First-principles data

corundum (Al₂O₃), Ir on the Al site, charge +1, spin 1/2, about C3 symmetry, nucleus: Al with 6 O at 1.84 to 1.99 Å, 3.57 Å from the atom with the most spin, mean of 3 alike | r²SCAN on HSE06 geometries | ²⁷Al CQ 2.61 MHz | spin-up minus spin-down electron count in the atom's Voronoi cell 0.002 electrons
wurtzite AlN (P6₃mc), Sc-B pair (Sc(Al)–B(Al)), charge -1, spin 1/2, about C1 symmetry, nucleus: Al with 4 N at 1.90 to 1.94 Å, 2.84 Å from the atom with the most spin | PBEsol on HSE06 geometries | ²⁷Al CQ -2.03 MHz | spin-up minus spin-down electron count in the atom's Voronoi cell 0.099 electrons